DFT results

- MgY on top of a-HfSiO$_{4}$: DFT-r2SCAN (remark: a learned potential made the glass) work function of the parted electrode 2.95 eV